Relaxed structures from a DFT study of interstitial O near the interface of SiO2 on the polar faces of 4H-SiC

They can include metastable forms and reference structures, such as a clean host or a free molecule. Learned potentials proposed many of the starting structures, and made any amorphous part.

A periodic cell (C91H8O64Si120, charge +2), relaxed in r2SCAN:
283
Lattice="11.0972 0 0 -0.4268 11.089 0 -0.8096 0.6209 25.9901" pbc="T T T"
C 4.068 4.669 0.485
C 4.949 1.677 0.602
C 3.177 7.65 0.605
C 10.866 0.137 0.743
C 7.971 1.067 0.714
C 1.895 2.439 0.723
C 0.968 5.321 0.702
C 6.17 6.894 0.686
C 8.293 9.052 0.689
C 2.34 10.644 0.691
C 10.014 3.073 0.773
C 7.036 3.923 0.758
C 9.198 6.089 0.796
C 0.199 8.305 0.796
C 5.312 9.842 0.763
Si 2.75 5.876 1.15
Si 3.64 2.933 1.201
Si 1.919 8.905 1.239
Si 1.469 0.724 1.335
Si 6.601 2.209 1.323
Si 5.739 5.165 1.28
Si 7.859 7.355 1.344
Si 4.879 8.114 1.314
Si 7.041 10.346 1.25
Si 4.058 11.099 1.318
Si 0.599 3.606 1.373
Si 8.735 4.338 1.377
Si -0.215 6.607 1.44
Si 9.996 9.527 1.36
Si 9.64 1.386 1.481
C 3.647 2.902 3.138
C 2.747 5.771 3.113
C 2.016 9.236 3.062
C 1.47 0.801 3.22
C 6.617 2.187 3.215
C 5.721 5.142 3.187
C 7.89 7.335 3.229
C 4.863 8.094 3.201
C 10.033 9.534 3.244
C 7.049 10.324 3.177
C 4.116 11.142 3.199
C 9.604 1.399 3.32
C 0.606 3.637 3.257
C 8.71 4.354 3.251
C -0.268 6.513 3.288
Si 6.213 0.48 3.847
Si 3.21 1.212 3.835
Si 5.319 3.409 3.831
Si 2.359 4.069 3.812
Si 4.419 6.357 3.828
Si 6.591 8.583 3.827
Si 3.703 9.458 3.815
Si 0.611 10.202 3.831
Si 0.197 1.944 3.913
Si 8.295 2.641 3.883
Si 10.388 4.813 3.894
Si 7.429 5.609 3.85
Si 9.602 7.814 3.901
Si 8.736 10.758 3.888
Si 1.404 6.673 4.014
O 1.801 8.206 3.988
C 6.176 0.41 5.743
C 3.194 1.154 5.744
C 5.315 3.371 5.737
C 2.349 4.073 5.736
C 7.437 5.587 5.745
C 4.433 6.327 5.736
C 6.59 8.554 5.727
C 3.613 9.304 5.715
C 0.631 10.029 5.728
C 0.2 1.881 5.79
C 8.291 2.613 5.767
C 10.414 4.806 5.778
C 9.597 7.786 5.781
C 8.729 10.74 5.77
C 1.448 6.886 5.881
Si 1.897 8.724 6.296
Si 1.492 0.649 6.397
Si 9.581 1.38 6.387
Si 6.586 2.122 6.381
Si 3.623 2.859 6.391
Si 0.636 3.601 6.391
Si 8.71 4.335 6.384
Si 5.726 5.099 6.364
Si 2.773 5.763 6.449
Si -0.256 6.51 6.441
Si 7.866 7.315 6.366
Si 4.876 8.056 6.359
Si 10.028 9.519 6.388
Si 7.019 10.265 6.392
Si 4.041 11.007 6.385
C 7.857 7.317 8.244
C 1.903 8.766 8.236
C 1.482 0.653 8.287
C 9.576 1.375 8.262
C 6.578 2.109 8.265
C 3.617 2.862 8.293
C 0.643 3.609 8.271
C 8.721 4.338 8.262
C 5.724 5.094 8.251
C 2.77 5.8 8.326
C -0.238 6.549 8.297
C 4.88 8.049 8.259
C 10.017 9.521 8.276
C 7.015 10.264 8.285
C 4.036 11.001 8.282
Si 7.876 0.898 8.927
Si 1.915 2.377 8.938
Si 10.037 3.087 8.868
Si 6.989 3.836 8.854
Si 1.052 5.32 8.944
Si 9.146 6.092 8.862
Si 6.16 6.815 8.898
Si 3.185 7.544 8.919
Si 0.203 8.278 8.904
Si 8.302 9.028 8.91
Si 5.31 9.762 8.927
Si 2.331 10.486 8.903
Si -0.658 11.246 8.915
Si 4.884 1.625 8.952
Si 4.044 4.576 8.952
C 10.051 3.076 10.731
C 6.979 3.829 10.704
C 9.149 6.102 10.703
C 7.878 0.905 10.835
C 1.908 2.392 10.842
C 4.041 4.586 10.849
C 1.049 5.323 10.845
C 6.161 6.813 10.794
C 3.19 7.551 10.828
C 0.193 8.278 10.797
C 8.296 9.028 10.804
C 5.309 9.765 10.829
C 2.326 10.501 10.798
C -0.668 11.258 10.805
C 4.879 1.629 10.878
Si 8.719 4.342 11.132
Si 1.47 0.658 11.426
Si 5.767 5.08 11.419
Si -0.266 6.547 11.426
Si 7.871 7.288 11.417
Si 1.891 8.784 11.439
Si 10.01 9.528 11.417
Si 9.583 1.41 11.48
Si 6.601 2.147 11.478
Si 3.599 2.883 11.531
Si 0.601 3.606 11.489
Si 2.761 5.829 11.483
Si 4.894 8.047 11.485
Si 7.016 10.265 11.461
Si 4.016 10.979 11.495
C 8.747 4.308 12.853
C 1.48 0.656 13.278
C 5.822 5.06 13.292
C -0.286 6.516 13.323
C 7.901 7.25 13.307
C 1.878 8.777 13.309
C 10.018 9.539 13.282
C 7.021 10.26 13.344
C 9.588 1.431 13.449
C 6.621 2.156 13.404
C 0.569 3.606 13.431
C 2.787 5.841 13.383
C 4.921 8.036 13.421
C 4.02 10.957 13.411
C 3.586 2.901 13.483
Si 7.637 5.42 13.836
Si 8.353 2.86 13.921
Si 10.195 4.777 13.889
Si 1.419 7.058 13.93
Si 9.593 7.801 13.883
Si 0.617 10.029 13.915
Si 6.165 0.408 13.994
Si 3.164 1.128 13.988
Si 0.229 1.855 14.023
Si 5.348 3.396 13.998
Si 4.555 6.283 13.957
Si 6.659 8.512 13.997
Si 8.727 10.759 13.959
Si 2.246 4.181 14.079
Si 3.554 9.198 14.061
C 8.716 4.394 15.18
H 1.256 7.136 15.375
O 9.534 7.937 15.508
O 6.047 0.412 15.602
O 2.964 1.004 15.613
O 5.517 3.613 15.62
O 4.801 6.148 15.577
O 6.988 8.553 15.622
O 0.67 10.2 15.555
O 8.733 10.508 15.585
O 0.442 1.647 15.673
O 1.984 4.47 15.685
O 3.324 8.92 15.668
Si 8.484 9.001 16.17
Si 1.538 0.53 16.254
H 8.694 4.438 16.266
Si 5.188 4.9 16.558
H 10.424 1.776 17.132
Si 2.395 5.119 17.131
O 2.444 6.735 17.11
Si 3.085 8.23 17.141
Si 6.226 0.735 17.17
O 7.458 1.771 17.303
O 3.875 4.549 17.426
O 6.278 5.273 17.679
O 8.755 8.961 17.732
O 4.892 1.447 17.765
O 4.553 8.164 17.795
O 1.236 11.5 17.848
O 6.087 10.391 17.882
O 10.019 1.522 17.971
O 2.098 9.1 18.08
O 1.494 4.563 18.35
Si 8.606 2.154 18.383
O 8.727 3.777 18.502
O 8.956 6.48 18.7
Si 5.582 9.053 18.657
Si 8.393 7.98 18.965
Si 1.483 10.316 18.961
O 6.782 8.053 19.067
Si 4.564 2.205 19.168
O 3.001 2.591 19.298
Si 5.895 5.029 19.283
O 5.499 3.473 19.431
Si 8.714 5.072 19.481
O 0.057 10.008 19.639
Si 1.888 3.686 19.674
O 8.145 1.463 19.773
H 4.842 5.923 19.754
O 4.844 9.538 19.994
O 0.539 2.975 20.223
O 7.247 5.22 20.151
O 2.5 10.656 20.195
O 4.973 1.148 20.311
O 9.05 8.58 20.3
O 9.822 4.866 20.632
Si 4.056 10.75 20.686
Si 10.09 9.702 20.813
O 2.436 4.65 20.89
Si 8.669 1.175 21.267
Si -0.512 3.601 21.299
O 9.255 10.999 21.299
O 9.514 2.484 21.734
O 1.054 6.715 21.745
O -0.217 9.06 22.077
O 7.359 0.927 22.208
Si 1.645 5.261 22.17
O 4.524 10.654 22.24
O 0.402 4.237 22.507
Si 0.203 7.665 22.738
Si 5.63 11.528 23.053
O 9.967 6.832 23.192
O 2.523 5.537 23.51
O 5.243 1.595 23.807
O 1.151 7.941 24.036
O 8.822 4.494 24.095
O 4.154 3.748 24.196
O 2.64 1.643 24.298
O 9.768 2.065 24.311
O 5.093 6.03 24.296
O 3.956 8.228 24.255
O 6.704 8.269 24.27
O 2.396 10.152 24.314
O 8.727 10.397 24.323
O 6.169 10.68 24.316
O 0.011 11.283 24.296
Si 9.585 5.908 24.444
Si 3.693 5.214 24.577
Si 4.097 2.248 24.698
Si 2.453 8.593 24.73
Si 5.337 7.55 24.798
Si 7.331 9.698 24.817
Si 1.518 11.384 24.837
Si 9.645 11.655 24.858
Si 8.796 3.151 25.027
O 7.446 2.165 25.317
O -0.104 5.71 25.282
O 8.555 6.792 25.354
H 1.002 3.095 25.618
H 6.253 4.536 25.653
H -0.656 8.833 25.692
H 4.478 10.462 25.659

A periodic cell (C91H8O64Si120, charge +2), relaxed in r2SCAN:
283
Lattice="11.0972 0 0 -0.4268 11.089 0 -0.8096 0.6209 25.9901" pbc="T T T"
C 4.084 4.608 0.457
C 4.951 1.616 0.627
C 3.192 7.606 0.594
C 10.876 0.086 0.743
C 7.995 1.004 0.708
C 1.911 2.358 0.742
C 7.09 3.836 0.687
C 0.99 5.277 0.698
C 6.185 6.84 0.652
C 8.3 9 0.676
C 2.341 10.538 0.741
C 10.049 3.019 0.765
C 9.209 6.04 0.794
C 0.206 8.266 0.787
C 5.328 9.801 0.763
Si 2.771 5.83 1.095
Si 3.647 2.877 1.199
Si 5.799 5.074 1.158
Si 7.063 10.292 1.242
Si 6.628 2.138 1.297
Si 8.776 4.282 1.344
Si 7.878 7.299 1.316
Si 4.902 8.069 1.266
Si 1.917 8.799 1.315
Si 4.052 11.025 1.337
Si 1.48 0.637 1.356
Si 0.633 3.554 1.36
Si -0.202 6.564 1.411
Si 10.004 9.477 1.351
Si 9.662 1.336 1.471
C 3.64 2.88 3.148
C 5.809 5.031 3.055
C 2.778 5.822 3.098
C 1.487 0.651 3.246
C 6.629 2.113 3.197
C 8.772 4.324 3.228
C 7.893 7.298 3.216
C 4.895 8.037 3.195
C 1.922 8.788 3.222
C 10.017 9.501 3.244
C 7.051 10.278 3.179
C 4.053 11.012 3.227
C 9.626 1.363 3.314
C 0.65 3.593 3.251
C -0.196 6.553 3.275
Si 4.531 6.258 3.487
Si 6.192 0.4 3.836
Si 3.199 1.161 3.839
Si 5.344 3.335 3.776
Si 2.366 4.111 3.808
Si 7.488 5.561 3.789
Si 1.516 7.064 3.832
Si 6.607 8.545 3.82
Si 3.614 9.29 3.846
Si 0.23 1.879 3.905
Si 8.326 2.605 3.862
Si 10.474 4.824 3.868
Si 9.6 7.789 3.869
Si 0.629 10.015 3.866
Si 8.743 10.73 3.882
O 4.853 5.936 5.208
C 6.178 0.395 5.74
C 5.342 3.317 5.705
C 2.363 4.151 5.743
C 7.5 5.57 5.706
C 1.451 7.106 5.745
C 6.571 8.549 5.74
C 3.181 1.193 5.75
C 0.21 1.897 5.786
C 8.314 2.616 5.753
C 10.465 4.844 5.756
C 9.568 7.808 5.76
C 3.573 9.358 5.757
C 0.613 10.038 5.769
C 8.727 10.747 5.77
C 4.151 6.641 6.119
Si 5.926 4.917 6.339
Si 1.481 0.675 6.408
Si 9.59 1.386 6.385
Si 6.618 2.091 6.372
Si 3.62 2.901 6.393
Si 0.64 3.618 6.389
Si 8.774 4.333 6.365
Si -0.261 6.578 6.382
Si 7.857 7.32 6.366
Si 1.882 8.827 6.409
Si 10.005 9.533 6.403
Si 7.028 10.28 6.402
Si 4.035 11.076 6.401
Si 2.553 5.83 6.535
Si 4.89 8.283 6.511
C 8.722 4.368 8.24
C 5.673 5.162 8.178
C 7.844 7.344 8.236
C 1.47 0.684 8.295
C 9.571 1.399 8.257
C 6.575 2.136 8.254
C 3.604 2.905 8.284
C 0.63 3.64 8.268
C -0.237 6.593 8.256
C 1.89 8.816 8.292
C 9.999 9.545 8.285
C 7.005 10.296 8.294
C 4.025 11.05 8.296
C 2.692 5.861 8.382
C 4.867 8.13 8.359
Si 6.994 3.86 8.832
Si 9.141 6.129 8.843
Si 7.874 0.932 8.933
Si 1.895 2.412 8.943
Si 10.028 3.109 8.867
Si 3.995 4.619 8.937
Si 6.153 6.871 8.903
Si 0.176 8.316 8.925
Si 8.287 9.063 8.921
Si 2.318 10.546 8.939
Si -0.673 11.277 8.924
Si 4.871 1.675 8.958
Si 0.991 5.349 8.98
Si 3.152 7.603 8.98
Si 5.304 9.847 8.986
C 10.031 3.111 10.723
C 6.957 3.88 10.678
C 9.141 6.14 10.686
C 7.862 0.945 10.836
C 1.89 2.429 10.842
C 4.019 4.632 10.831
C 6.144 6.849 10.791
C 0.174 8.312 10.809
C 8.277 9.064 10.81
C 2.311 10.544 10.82
C -0.685 11.292 10.811
C 4.861 1.673 10.877
C 1.017 5.357 10.864
C 3.169 7.592 10.86
C 5.295 9.818 10.865
Si 8.717 4.377 11.115
Si 1.453 0.694 11.436
Si 5.748 5.118 11.412
Si -0.284 6.584 11.436
Si 7.862 7.32 11.414
Si 9.995 9.562 11.425
Si 9.57 1.443 11.481
Si 6.584 2.182 11.469
Si 3.581 2.92 11.525
Si 0.58 3.632 11.492
Si 2.739 5.863 11.49
Si 4.883 8.086 11.499
Si 1.871 8.824 11.457
Si 7.009 10.304 11.476
Si 3.999 11.025 11.515
C 8.705 4.352 12.839
C 1.455 0.697 13.286
C 5.791 5.1 13.282
C -0.313 6.553 13.327
C 7.877 7.29 13.303
C 1.854 8.816 13.321
C 9.995 9.578 13.288
C 6.596 2.197 13.393
C 0.54 3.641 13.431
C 2.761 5.877 13.384
C 4.9 8.075 13.427
C 7.003 10.3 13.352
C 3.997 11.002 13.424
C 9.563 1.471 13.45
C 3.561 2.941 13.476
Si 7.609 5.457 13.82
Si 8.33 2.894 13.905
Si 10.171 4.809 13.874
Si 1.397 7.092 13.931
Si 9.571 7.837 13.882
Si 0.596 10.066 13.919
Si 6.147 0.447 13.99
Si 3.141 1.167 13.991
Si 0.205 1.89 14.025
Si 5.325 3.432 13.986
Si 4.533 6.318 13.953
Si 6.642 8.548 13.996
Si 8.71 10.796 13.964
Si 2.223 4.213 14.071
Si 3.534 9.235 14.065
C 8.693 4.424 15.161
H 1.234 7.162 15.376
O 9.513 7.969 15.507
O 6.037 0.455 15.598
O 2.938 1.051 15.617
O 5.496 3.644 15.61
O 4.782 6.178 15.573
O 6.97 8.586 15.622
O 0.65 10.237 15.56
O 8.716 10.542 15.591
O 0.414 1.682 15.677
O 1.966 4.497 15.678
O 3.308 8.953 15.672
H 8.676 4.468 16.247
Si 8.466 9.033 16.171
Si 1.514 0.567 16.258
Si 5.169 4.928 16.551
H 10.399 1.789 17.13
Si 2.375 5.144 17.122
O 2.422 6.761 17.108
Si 3.066 8.255 17.14
Si 6.213 0.755 17.168
O 7.439 1.794 17.315
O 3.856 4.577 17.422
O 6.26 5.294 17.674
O 8.74 8.982 17.733
O 4.876 1.456 17.768
O 4.534 8.181 17.794
O 1.639 0.435 17.852
O 6.077 10.406 17.868
O 10.001 1.536 17.974
O 2.081 9.124 18.082
O 1.471 4.58 18.336
Si 8.59 2.167 18.392
O 8.71 3.79 18.511
Si 5.568 9.072 18.647
O 8.94 6.497 18.703
Si 8.377 7.997 18.962
Si 1.465 10.338 18.961
O 6.764 8.07 19.063
Si 4.545 2.223 19.164
O 2.978 2.599 19.277
Si 5.874 5.05 19.276
O 5.475 3.494 19.425
Si 8.695 5.089 19.484
O 0.045 10.02 19.65
Si 1.865 3.694 19.652
H 4.823 5.945 19.749
O 8.134 1.467 19.781
O 4.834 9.568 19.983
O 7.224 5.238 20.149
O 0.515 2.989 20.206
O 2.485 10.679 20.194
O 4.951 1.176 20.32
O 9.031 8.595 20.301
O 9.8 4.88 20.638
Si 4.041 10.773 20.681
Si 10.078 9.706 20.82
O 2.427 4.651 20.867
Si 8.66 1.179 21.274
Si -0.529 3.61 21.291
O 9.251 11.006 21.316
O 9.5 2.494 21.736
O 1.056 6.716 21.732
Si 1.641 5.258 22.149
O -0.235 9.046 22.081
O 7.352 0.926 22.22
O 4.51 10.662 22.234
O 0.398 4.238 22.493
Si 0.195 7.649 22.732
Si 5.629 11.504 23.06
O 9.976 6.796 23.189
O 2.535 5.522 23.481
O 5.249 1.547 23.86
O 1.145 7.917 24.034
O 8.847 4.444 24.095
O 4.11 3.679 24.186
O 3.956 8.16 24.236
O 6.713 8.218 24.241
O 9.83 2.019 24.301
O 5.101 5.965 24.283
O 2.431 10.108 24.322
O 8.727 10.361 24.313
O 6.167 10.619 24.298
O 0.023 11.188 24.322
O 2.624 1.573 24.356
Si 9.61 5.864 24.442
Si 3.688 5.16 24.547
Si 4.081 2.189 24.725
Si 2.46 8.547 24.721
Si 5.349 7.496 24.762
Si 7.338 9.648 24.8
Si 1.521 11.297 24.879
Si 9.66 11.603 24.858
Si 8.844 3.094 25.017
O 7.511 2.081 25.306
O -0.078 5.635 25.267
O 8.581 6.757 25.342
H 1.014 2.991 25.636
H 6.346 4.405 25.585
H -0.622 8.841 25.681
H 4.488 10.441 25.659

A periodic cell (C91H8O64Si120, charge +2), relaxed in r2SCAN:
283
Lattice="11.0972 0 0 -0.4268 11.089 0 -0.8096 0.6209 25.9901" pbc="T T T"
C 4.095 4.596 0.448
C 4.949 1.61 0.625
C 3.187 7.605 0.59
C 10.864 0.093 0.747
C 7.976 1.018 0.718
C 1.901 2.362 0.741
C 0.989 5.279 0.684
C 6.171 6.841 0.675
C 8.289 9.007 0.686
C 2.333 10.544 0.736
C 10.027 3.03 0.768
C 7.055 3.863 0.753
C 9.192 6.044 0.796
C 0.192 8.275 0.781
C 5.317 9.795 0.765
Si 2.795 5.808 1.062
Si 3.648 2.869 1.193
Si 5.761 5.102 1.248
Si 7.047 10.302 1.244
Si 6.611 2.15 1.322
Si 7.862 7.304 1.326
Si 4.891 8.064 1.297
Si 1.912 8.806 1.285
Si 4.049 11.021 1.337
Si 1.47 0.642 1.354
Si 0.617 3.558 1.351
Si 8.755 4.292 1.366
Si -0.218 6.566 1.386
Si 9.989 9.486 1.354
Si 9.647 1.345 1.473
C 2.82 5.769 3.008
C 3.644 2.862 3.135
C 1.479 0.647 3.245
C 6.61 2.129 3.218
C 0.634 3.594 3.247
C 8.758 4.343 3.249
C 5.76 5.08 3.163
C 7.889 7.303 3.219
C 4.887 8.051 3.2
C 1.914 8.772 3.218
C 7.042 10.294 3.178
C 4.043 11.006 3.229
C 9.613 1.374 3.316
C -0.192 6.56 3.281
C 10.007 9.509 3.251
Si 1.571 6.992 3.543
Si 6.179 0.41 3.845
Si 3.197 1.151 3.836
Si 5.33 3.361 3.818
Si 2.368 4.073 3.766
Si 7.459 5.577 3.832
Si 4.498 6.309 3.767
Si 6.599 8.56 3.818
Si 0.217 1.88 3.903
Si 8.31 2.618 3.873
Si 10.463 4.829 3.876
Si 9.583 7.803 3.872
Si 3.614 9.282 3.851
Si 0.616 10.014 3.863
Si 8.726 10.744 3.885
O 1.927 6.667 5.264
C 6.163 0.409 5.745
C 3.185 1.147 5.748
C 5.326 3.363 5.73
C 2.371 4.058 5.702
C 7.463 5.59 5.733
C 4.524 6.312 5.696
C 6.554 8.571 5.726
C 0.191 1.924 5.784
C 8.298 2.631 5.76
C 10.452 4.873 5.77
C 9.494 7.851 5.764
C 3.574 9.284 5.765
C 0.571 10.096 5.77
C 8.703 10.77 5.772
C 1.131 7.403 6.074
Si 1.471 0.722 6.413
Si 9.572 1.405 6.389
Si 6.591 2.126 6.376
Si 3.642 2.84 6.384
Si 0.644 3.641 6.386
Si 8.723 4.349 6.374
Si 5.781 5.078 6.357
Si 2.972 5.643 6.367
Si 7.799 7.334 6.371
Si 4.867 8.059 6.377
Si 9.968 9.565 6.413
Si 7 10.28 6.399
Si 4.042 11.024 6.396
Si 10.64 6.584 6.472
Si 1.889 9.019 6.517
C 5.721 5.117 8.239
C 2.725 5.878 8.214
C 7.833 7.342 8.246
C 1.468 0.696 8.3
C 9.568 1.405 8.259
C 6.576 2.132 8.258
C 3.608 2.892 8.28
C 0.636 3.646 8.256
C 8.719 4.365 8.251
C -0.262 6.604 8.32
C 4.869 8.073 8.264
C 9.991 9.554 8.291
C 7 10.288 8.289
C 4.026 11.033 8.293
C 1.886 8.857 8.364
Si 7.866 0.926 8.93
Si 1.901 2.422 8.942
Si 10.028 3.116 8.865
Si 6.982 3.857 8.852
Si 4.034 4.61 8.918
Si 1.028 5.355 8.917
Si 9.1 6.114 8.872
Si 6.142 6.84 8.907
Si 3.179 7.597 8.926
Si 8.274 9.06 8.924
Si 5.299 9.797 8.939
Si -0.678 11.288 8.929
Si 4.883 1.663 8.956
Si 0.163 8.339 8.953
Si 2.329 10.582 8.973
C 10.041 3.109 10.722
C 6.973 3.86 10.697
C 9.142 6.131 10.709
C 7.868 0.936 10.835
C 1.896 2.429 10.838
C 4.02 4.631 10.816
C 1.042 5.363 10.819
C 6.15 6.844 10.794
C 3.176 7.582 10.823
C 0.175 8.316 10.822
C 8.282 9.06 10.812
C 5.296 9.798 10.836
C 2.318 10.553 10.838
C -0.679 11.291 10.814
C 4.871 1.667 10.876
Si 8.717 4.356 11.126
Si 1.457 0.699 11.441
Si 5.759 5.108 11.406
Si -0.269 6.577 11.428
Si 7.86 7.321 11.421
Si 1.885 8.821 11.448
Si 9.995 9.565 11.431
Si 9.574 1.439 11.479
Si 6.596 2.175 11.474
Si 3.589 2.917 11.518
Si 0.593 3.639 11.478
Si 2.751 5.862 11.473
Si 4.888 8.076 11.486
Si 7.007 10.295 11.465
Si 4.017 11.018 11.511
C 8.729 4.358 12.85
C 1.464 0.697 13.287
C 5.801 5.094 13.279
C -0.296 6.551 13.319
C 7.887 7.287 13.306
C 1.867 8.814 13.312
C 10.004 9.577 13.29
C 7.009 10.295 13.346
C 6.609 2.192 13.398
C 0.553 3.644 13.421
C 2.771 5.875 13.37
C 4.906 8.07 13.419
C 4.01 10.997 13.42
C 9.573 1.469 13.45
C 3.572 2.939 13.47
Si 7.62 5.456 13.823
Si 8.341 2.89 13.909
Si 10.187 4.81 13.879
Si 4.543 6.313 13.946
Si 1.411 7.09 13.923
Si 9.583 7.833 13.878
Si 0.607 10.065 13.915
Si 6.159 0.442 13.992
Si 3.154 1.165 13.987
Si 0.216 1.892 14.022
Si 5.336 3.428 13.984
Si 6.648 8.545 13.993
Si 8.716 10.793 13.963
Si 2.236 4.212 14.063
Si 3.546 9.231 14.06
C 8.703 4.422 15.166
H 1.251 7.16 15.369
O 9.525 7.964 15.504
O 6.046 0.444 15.6
O 2.951 1.049 15.613
O 5.504 3.639 15.609
O 4.787 6.173 15.567
O 6.977 8.579 15.619
O 0.663 10.235 15.555
O 8.72 10.536 15.589
O 0.427 1.683 15.675
O 1.978 4.498 15.67
O 3.316 8.948 15.666
Si 8.474 9.025 16.168
Si 1.527 0.566 16.253
H 8.681 4.456 16.253
Si 5.176 4.924 16.547
H 10.41 1.785 17.129
Si 2.384 5.14 17.119
O 2.429 6.756 17.105
Si 3.076 8.249 17.134
Si 6.223 0.745 17.168
O 7.447 1.788 17.315
O 3.864 4.573 17.419
O 6.268 5.29 17.671
O 8.749 8.971 17.729
O 1.649 0.43 17.848
O 4.884 1.44 17.772
O 4.547 8.172 17.783
O 6.094 10.396 17.865
O 10.009 1.526 17.969
O 2.095 9.12 18.078
O 1.482 4.574 18.333
Si 8.599 2.158 18.39
O 8.721 3.78 18.511
Si 5.579 9.062 18.64
O 8.95 6.486 18.702
Si 8.386 7.987 18.96
Si 1.473 10.332 18.957
O 6.774 8.06 19.061
Si 4.554 2.212 19.165
O 2.988 2.594 19.275
Si 5.883 5.04 19.272
O 5.487 3.483 19.418
Si 8.704 5.079 19.485
O 0.053 10.012 19.643
Si 1.875 3.689 19.652
H 4.831 5.934 19.747
O 8.144 1.457 19.779
O 4.835 9.558 19.969
O 7.232 5.229 20.146
O 0.524 2.982 20.202
O 2.49 10.672 20.192
O 4.957 1.168 20.324
O 9.041 8.585 20.297
O 9.806 4.869 20.641
Si 4.048 10.761 20.676
Si 10.088 9.696 20.816
O 2.434 4.641 20.871
Si 8.668 1.168 21.273
Si -0.52 3.599 21.291
O 9.259 10.994 21.314
O 9.512 2.48 21.735
O 1.063 6.7 21.743
O -0.222 9.036 22.076
O 7.359 0.914 22.216
Si 1.651 5.243 22.158
O 4.524 10.636 22.225
O 0.406 4.223 22.497
Si 0.2 7.64 22.734
Si 5.633 11.49 23.052
O 9.97 6.797 23.187
O 2.547 5.5 23.491
O 5.237 1.526 23.841
O 1.147 7.909 24.038
O 8.823 4.451 24.091
O 4.149 3.674 24.183
O 3.957 8.163 24.243
O 9.789 2.023 24.309
O 5.114 5.97 24.284
O 6.71 8.217 24.266
O 2.415 10.111 24.314
O 8.728 10.356 24.324
O 6.171 10.622 24.301
O 0.013 11.215 24.321
O 2.624 1.584 24.357
Si 9.596 5.863 24.437
Si 3.714 5.149 24.55
Si 4.091 2.184 24.722
Si 2.461 8.55 24.72
Si 5.343 7.494 24.784
Si 7.334 9.649 24.812
Si 1.515 11.308 24.872
Si 9.646 11.611 24.862
Si 8.808 3.106 25.021
O 7.464 2.116 25.314
O -0.091 5.625 25.259
O 8.58 6.762 25.346
H 1.002 2.993 25.635
H 6.284 4.465 25.648
H -0.647 8.853 25.675
H 4.479 10.432 25.662
